Formula & Case & Method & Remark & Result \\
\hline
a-InGaZnO₄ (cooling rate 270 K/ps) & O atom (bonded to 2 In, 1 Ga and 1 Zn at 1.88 to 2.22 Å), quenched structure 8, no defects & HSE06 on r2SCAN geometries & such values missed their lab check; a learned potential made the glass & C_Q (e²qQ/h) of ¹⁷O -3.83 MHz \\
methylated amorphous SiO₂ with 2.8 × 10¹⁴ Si-CH₃/cm² and 1.4 × 10¹⁴ OH/cm² (SiOCH model) & pinacolborane adsorbed, slab cell with a surface area of 1.45 nm² & r2SCAN+rVV10 & not checked against measurements; one patch of a glass that a learned potential made; the slab may have a lower form & energy of molecular adsorption, with negative values meaning bound -0.77 eV \\
elementary step RuCl₂(CO)₃* + Si* → RuCl(CO)₃* + SiCl* on Ru(0001) & - & RPBE//rev-vdW-DF2 & this method puts whole depositions too far uphill & energy change of the surface reaction, each species adsorbed on its own -0.70 eV \\
the gas-phase dissociative electron attachment e⁻ + RuOCl3 → RuOCl2 + Cl⁻ & - & CCSD(T)//ωB97X-D3(BJ) & not checked against measurements; some of this molecule's thresholds have a large triples correction; a ground state's spin is unsure; spin-contaminated & thermodynamic threshold energy at 0 K -1.31 eV \\
wurtzite AlN co-doped with Be on 8.33% of cation sites and O on 8.33% of anion sites & zero stress, single Al₄₄Be₄N₄₄O₄ SQS, homogeneous polarization switching via the nonpolar h-BN-like phase & r2SCAN+rVV10 & - & mean anion displacement relative to the cations 1.187 angstrom; average dynamical charge per anion along the switching path -2.87 e \\
Hf₀.₅Zr₀.₅O₂, polar orthorhombic Pca21 structure, O sublattice 6.25% vacant with no charge compensation & at zero stress, single quasirandom Hf₁₆Zr₁₆O₆₀ supercell without domain walls, tensor axes: 1 long axis, 3 along P (P = 0 in fluorite) & HSE & not checked against measurements & e33 -1.88 C/m²; e31 -1.51 C/m²; e32 -1.46 C/m²; e15 -0.25 C/m²; e24 0.59 C/m² \\
gaseous Co(acnac)2 & acnac: 4-methylamino-3-penten-2-onato & PBE0-D3(BJ) & a ground state's spin is unsure & distance from the central Co to the ligand N atom 1.962 angstrom; distance from the central Co to the ligand O atom 1.926 angstrom; q(Co) of the central atom, IAO 1.29 e; Bader charge of the central Co atom 1.32 e \\
the gas-phase dissociative ionization e⁻ + MoCp2F → MoCp2⁺ + F + 2 e⁻ & - & PBE0-D3(BJ)//ωB97X-D3(BJ) & not checked against measurements & thermodynamic threshold energy at 0 K 10.15 eV \\